Within HSE06 ΔSCF on r2SCAN+rVV10 geometries, a C atom (bonded to 3 H and C; one of 4 alike) of intact adsorbed Hf(OEt)4 on SiO<sub>2</sub>(101) (α-cristobalite, single SiOH: 4.9 nm⁻²) (coverage 0.61 × 10¹⁴ cm⁻²) (remark: not checked against measurements; at best metastable, as a reacted form is lower) is found to have a core-level C 1s binding-energy shift (relative to C bonded to 3 H and C in gaseous Hf(OEt)4) of -0.32 eV. Within r2SCAN ΔSCF, interstitial carbon complexed with substitutional indium (C<sub>i</sub>–In<sub>Si</sub>) in diamond cubic Si (space group Fd-3m) (charge -1, atom: C with 3 Si at 1.76 to 1.78 Å, part of the defect) (remark: such values missed their lab check; one k-point can split like atoms by about 0.3 eV) is found to have a core-level C 1s binding-energy shift (relative to C on Si's site at charge 0) of -2.92 eV, an initial-state part of the C 1s shift (relative to C on Si's site at charge 0) of -2.90 eV and a final-state (screening) part of the C 1s shift (relative to C on Si's site at charge 0) of -0.02 eV. Within PBEsol ΔSCF on r2SCAN+rVV10 geometries, a C atom (in C2H5O2; bonded to H, 2 O and C) of reacted acetic acid (turned into C2H5O2 (with H from the slab, on Si)) on Si0.5Ge0.5(100)-(2×1), with one H on each dimer atom (coverage 0.82 per nm²) (remark: not checked against measurements; one random arrangement of the alloy; other products may be lower) is found to have a core-level C 1s binding-energy shift (relative to C bonded to 2 O and C in gaseous AcOH) of -2.67 eV. Within PBEsol ΔSCF on r2SCAN+rVV10 geometries, a C atom (bonded to 3 H and C) of intact adsorbed EtSH on non-crystalline HfO<sub>2</sub> carrying 6.7 OH per nm² of surface (coverage 0.84 × 10¹⁴ cm⁻²) (remark: not checked against measurements; one small patch, and a learned potential made the glass) is found to have a core-level C 1s binding-energy shift (relative to C bonded to 3 H and C in gaseous EtSH) of -1.26 eV. Within PBEsol ΔSCF on r2SCAN+rVV10 geometries, a C atom (in CH3AlCl; bonded to 3 H and Al) of reacted AlMe2Cl (split into CH3AlCl (on Co and Si) and CH3 (on Si)) on (111)-oriented CoSi<sub>2</sub> with a bare surface ending in the atomic planes Si, Co, Si (coverage 0.91 × 10¹⁴ cm⁻²) (remark: not checked against measurements; other products may be lower) is found to have a core-level C 1s binding-energy shift (relative to C bonded to 3 H and Al in gaseous AlMe2Cl, after adding the adsorbate-free surface's work function) of -1.31 eV. Within PBEsol ΔSCF on r2SCAN+rVV10 geometries, a C atom (bonded to 2 H, C and Al; C-C 1.54 Å, C-Al 1.99 Å) of intact adsorbed AlEt3 on clean α-Al<sub>2</sub>O<sub>3</sub>(0001) slab (coverage 0.73 × 10¹⁴ cm⁻²) (remark: not checked against measurements; at best metastable, as a reacted form is lower) is found to have a core-level C 1s binding-energy shift (relative to C bonded to 2 H, C and Al in gaseous AlEt3) of -0.71 eV. Within PBEsol ΔSCF on r2SCAN+rVV10 geometries, a C atom (in C3H9Si; bonded to 3 H and Si; one of 3 alike) of reacted SiHMe3 (split into C3H9Si (on O) and H (on Zr)) on bare monoclinic ZrO2(-111) (coverage 0.75 per nm²) (remark: not checked against measurements; other products may be lower) is found to have a core-level C 1s binding-energy shift (relative to C bonded to 3 H and Si in gaseous SiHMe3) of -0.75 eV. Within r2SCAN ΔSCF on r2SCAN+rVV10 geometries, a C atom (in C5CrO5; bonded to O and Cr) of reacted Cr(CO)6 (split into C5CrO5 (on Cu) and CO (on Cu)) on pristine Cu(111) (coverage 1.14 × 10¹⁴ cm⁻²) (remark: not checked against measurements; other products may be lower; a charge-transfer final state, so the main line may lie higher) is found to have a core-level C 1s binding-energy shift (relative to C bonded to O and Cr in gaseous Cr(CO)6, after adding the adsorbate-free surface's work function) of -2.62 eV and a final-state (screening) part of the C 1s shift (relative to C bonded to O and Cr in gaseous Cr(CO)6, after adding the adsorbate-free surface's work function) of -2.36 eV. Within HSE06 ΔSCF on r2SCAN+rVV10 geometries, a C atom (in C3H9Si; bonded to 3 H and Si; one of 3 alike) of reacted SiMe3Cl (split into C3H9Si (on O) and Cl (on Zn)) on bare amorphous InGaZnO4 (coverage 0.86 per nm²) (remark: not checked against measurements; one small patch, and a learned potential made the glass; other products may be lower) is found to have a core-level C 1s binding-energy shift (relative to C bonded to 3 H and Si in gaseous SiMe3Cl) of 0.13 eV. Within r2SCAN ΔSCF on r2SCAN+rVV10 geometries, a C atom (bonded to 3 H and C; 2.1 Å above the adsorbate-free surface's top heavy atom) of intact adsorbed iPrOH on hydroxylated anatase TiO2(001), with 4.7 terminal OH per nm² (coverage 0.78 per nm²) (remark: not checked against measurements; the real surface's full reconstruction is left out) is found to have a core-level C 1s binding-energy shift (relative to C bonded to 3 H and C in gaseous iPrOH) of -0.06 eV, an initial-state part of the C 1s shift (relative to C bonded to 3 H and C in gaseous iPrOH) of 1.06 eV and a final-state (screening) part of the C 1s shift (relative to C bonded to 3 H and C in gaseous iPrOH) of -1.12 eV. Within r2SCAN ΔSCF on r2SCAN+rVV10 geometries, a C atom (bonded to H, O and C, and to 2 Ru of the surface) of intact adsorbed butanal on pristine Ru(0001) (coverage 0.99 × 10¹⁴ cm⁻²) (remark: not checked against measurements) is found to have a core-level C 1s binding-energy shift (relative to C bonded to H, O and C in gaseous butanal, after adding the adsorbate-free surface's work function) of -3.07 eV, an initial-state part of the C 1s shift (relative to C bonded to H, O and C in gaseous butanal, after adding the adsorbate-free surface's work function) of 1.21 eV and a final-state (screening) part of the C 1s shift (relative to C bonded to H, O and C in gaseous butanal, after adding the adsorbate-free surface's work function) of -4.28 eV. Within RPBE ΔSCF on r2SCAN+rVV10 geometries, a C atom (in C9H15Pt; bonded to 3 C and Pt) of the adsorbed product of the step Pt(MeCp)Me3 → C9H15Pt* + H* (Pt(MeCp)Me3 dissociates at a C-H bond of the ring's methyl) on Ir(111) with one fcc-bound O atom per four top-layer Ir atoms (2×2 periodicity) (coverage 0.98 × 10¹⁴ cm⁻²) (remark: not checked against measurements; the product may have lower forms) is found to have a core-level C 1s binding-energy shift (relative to C bonded to 3 C and Pt in gaseous Pt(MeCp)Me3, after adding the adsorbate-free surface's work function) of -0.44 eV. Interstitial oxygen (O<sub>i</sub>) in diamond (C) (charge 0, atom: C with 1 O at 1.27 Å and 3 C at 1.48 to 1.54 Å, 1.3 Å from the defect) was studied in HSE06 ΔSCF on r2SCAN geometries (remark: such values missed their lab check), where its core-level C 1s binding-energy shift (relative to the perfect crystal) equals 0.68 eV. Within PBEsol ΔSCF on r2SCAN+rVV10 geometries, a C atom (bonded to H and 2 C; one of 5 alike) of intact adsorbed aniline on bare AlN(10-10) (coverage 1.08 per nm²) (remark: not checked against measurements) is found to have a core-level C 1s binding-energy shift (relative to C bonded to H and 2 C in gaseous aniline, 1.39 and 1.40 Å from its heavy neighbours) of 0.37 eV. A C atom (bonded to 2 O and C, and to Si of the surface) of intact adsorbed CF3COOH on bare NiSi(010), in the setting Pnma, whose b is the shortest axis (coverage 0.89 per nm²) was studied in PBEsol ΔSCF on r2SCAN+rVV10 geometries (remark: not checked against measurements; the thin slab distorts; the surface is metastable, as it has a lower form; at best metastable, as a reacted form is lower), where its core-level C 1s binding-energy shift (relative to C bonded to 2 O and C in gaseous CF3COOH, after adding the adsorbate-free surface's work function) equals -4.19 eV. A C atom (bonded to 2 H, C and Al) of intact adsorbed AlEt3 on RuAl(110) (clean surface) (coverage 1.00 × 10¹⁴ cm⁻²) was studied in RPBE ΔSCF on r2SCAN+rVV10 geometries (remark: not checked against measurements), where its core-level C 1s binding-energy shift (relative to C bonded to 2 H, C and Al in gaseous AlEt3, after adding the adsorbate-free surface's work function) equals -1.28 eV.